Calculated properties

Task: estimate the MACE-MPA-0 (machine-learned potential) result for monoclinic ordered CuGa0.5Al0.5OSe in C2.
Answer: enthalpy of formation -1.01 eV/atom

Q: What does r2SCAN meta-GGA give for trigonal SnSi5C6 in P3m1?
A: The enthalpy of formation is -0.08 eV/atom.

Task: estimate the rev-vdW-DF2 result for rhombohedral indium gold arsenide (In2Au3As5) in R3m (remark: doubtful: it includes the strain energy of another functional's geometry).
Answer: enthalpy of formation 0.17 eV/atom

Q: What does vdW-DF3-opt1 give for rhombohedral barium silver arsenide (Ba2AgAs) in R-3m?
A: The enthalpy of formation is -0.71 eV/atom.

Task: estimate the DFT (PBEsol) result for monoclinic ordered InTe0.75S0.25 in Pm.
Answer: enthalpy of formation -0.31 eV/atom

Task: estimate the PET-OMAD-S (machine-learned potential) result for orthorhombic titanium tantalum carbide (TiTa2C2) in Immm.
Answer: enthalpy of formation -0.75 eV/atom

Q: What does rev-vdW-DF2 give for hexagonal intermetallic HfNb2 in P-6m2?
A: The enthalpy of formation is 0.23 eV/atom.

Q: What does DFT (PBEsol) give for hexagonal intermetallic AuInSn in P63mc?
A: The enthalpy of formation is -0.15 eV/atom.